Calculated properties

[r2SCAN+rVV10] Fm-3m CoSi2(111) grown on P6_3mc AlN(0001)A, coincidence cell 3 (remark: this method failed a lab check: work of separation): separation work = 3.28 J m-2
[r²SCAN] BNiTa (Pnma, #62), (101) surface plane, spin polarization neglected: E_surf = 3.63 J m-2
[r2SCAN+rVV10 with HSE06 band edges] P6_3/mmc Li3As(0001) covered by Fm-3m VH2(111), coincidence cell 2 (remark: this method failed a lab check: a barrier's change between two metals on one substrate): ΦBn = 0.784 eV, ΦBp = 0.297 eV
[r2SCAN+rVV10] I4/mmm Sr2ZnN2(110) grown on P-3m1 CaZn2P2(0001): separation work = 1.22 J m-2, closest atomic contact across the interface = 2.02 Å, interface dipole Δ = -2.26 eV
[r2SCAN+rVV10 with HSE06 band edges] Fm-3m SrCl2(110)/F-43m SiGe(110) heterojunction: VBM of SrCl2 relative to SiGe = -3.85 eV, CBM of SrCl2 relative to SiGe = 1.79 eV
[r²SCAN] ErIrOs (Imma, #74), (211) surface plane: E_surf = 2.29 J m-2
[r2SCAN+rVV10] Pmmn Ag3Sn(100) grown on Pmc2_1 AlGaN2(110) [wurtzite (10-10)], coincidence cell 2 (remark: this method failed a lab check: work of separation): separation work = 1.58 J m-2
[r2SCAN+rVV10 with HSE06 band edges] P2_1/c La2SiO5(010)/I-42d AgInTe2(001) heterojunction: VBM of La2SiO5 relative to AgInTe2 = -2.05 eV, CBM of La2SiO5 relative to AgInTe2 = 3.39 eV
[r2SCAN+rVV10] Pnma PbBr2(001) grown on R-3m MgB9N(0001): separation work = 0.624 J m-2, closest atomic contact across the interface = 2.54 Å, interface dipole Δ = -0.438 eV
[r2SCAN+rVV10 with HSE06 band edges] Fm-3m NaCl(100) on F-43m ZnS(100), fit 2: VBM of NaCl relative to ZnS = -2.57 eV, CBM of NaCl relative to ZnS = 0.716 eV
[r2SCAN+rVV10] GeInO6Sb (P321, #150): shear modulus = 97 GPa, Young's modulus (Y) = 252 GPa
[r2SCAN+rVV10] R-3m Sb(0001) grown on P-3m1 MgBr2(0001): closest atomic contact across the interface = 3.74 Å, interface dipole Δ = 0.181 eV
[r2SCAN+rVV10] C2/m TaAs2(20-1) grown on Fm-3m K2Te(110) (remark: this method failed a lab check: work of separation): separation work = 0.610 J m-2
[r2SCAN+rVV10 with HSE06 band edges] Fm-3m NaCl(100)/P-3m1 Mg3Sb2(0001) heterojunction: VBM of NaCl relative to Mg3Sb2 = -4.89 eV, CBM of NaCl relative to Mg3Sb2 = 1.28 eV
[r²SCAN] Ti4Ta9V5Ge6C12 (Cm): shear modulus = 134 GPa, Young's modulus (Y) = 335 GPa
[a dielectric-dependent hybrid+SOC] junction between AgNbO3 and SrSnO3 grown on Ba0.5Pb0.5TiO3(001) (remark: this method failed a lab check: barrier for electrons): CBM of SrSnO3 relative to AgNbO3 = 0.851 eV